Formula & Space group & Case & Functional & Br–Ti nearest-neighbour bond length for charge +1 [Å] & off-centre displacement of the Br atom at charge +1 [Å] & Br–Ti nearest-neighbour bond length for charge 0 [Å] & off-centre displacement of the Br atom at charge 0 [Å] \\
\hline
rhombohedral barium titanate & R3m, no. 160 & bromine on the oxygen site & DFT-HSE06 & 2.41 & 0.08 & 2.40 & 0.06 \\